Calculated properties

amorphous phase of SiO2, reaction Si-O + HCl → Si-Cl + H-O of one molecule with one Si-O bond, a single 1.63 Å bond, picked for its low product energy, between the attacked Si (bound to 4 O) and the leaving O (bound to 2 Si, bond angle 143°); r2SCAN on r2SCAN+rVV10 geometries (remark: barely checked against measurements; a learned potential made the glass; probably about 0.2 eV too low, to judge by coupled cluster on molecules); transition-state energy (relative to the free gas and the empty glass): 1.19 eV; activation barrier (from the molecule's lowest state beside the bond): 1.41 eV
clean (110) surface of tungsten, reaction [C2H3O2]* + Mo(CO)6 → [C2H3O2]Mo(CO)5* + CO at a full inhibitor layer of acetic acid (bound by AcOH → C2H3O2* + ½ H2; 7.4 per nm²), lateral cell area: 1.48 nm²; optB88-vdW//r2SCAN+rVV10 (remark: not checked against measurements); transition-state energy (relative to the separated reactants): 0.84 eV; activation barrier (from the adsorbed state): 1.32 eV; reaction energy (from the separated reactants to the adsorbed products): 0.06 eV; reaction energy (from the separated reactants to the separated products): 0.25 eV